Computed values

HSE06 run on iridium(III) sulfide (Ir2S3) [Pbcn], (010) surface, 6.0 Å thin film (remark: doubtful: the run may have ended in a false, metastable or unconverged electronic or spin state) finished: electron work function = 5.53 eV
PBEsol run on TaTi4C5 [I4/m], (001) surface, 4.3 Å film finished: electron work function = 3.77 eV
r²SCAN+rVV10 run on (100)-oriented PbTe3 surface [P4/nmm], 11.2 Å thin film finished: electron work function = 4.44 eV
HSE06 run on (100)-oriented RuSi3Sr surface [I4mm], 4.2 Å thin film finished: electron work function = 3.72 eV
HSE06 run on (110)-oriented Cu2Sc2Sn surface [Cmmm], 11.9 Å thin film finished: electron work function = 3.32 eV
r2SCAN run on RhNiCuZn [F-43m], (110) surface, 4.1 Å film finished: electron work function = 4.76 eV
r²SCAN+SOC run on CaLaZnIn [F-43m], (110) surface, 10.7 Å film finished: electron work function = 3.33 eV
LDA run on (100)-oriented H5NiSr2 surface [I4mm], 10.3 Å thin film finished: electron work function = 2.61 eV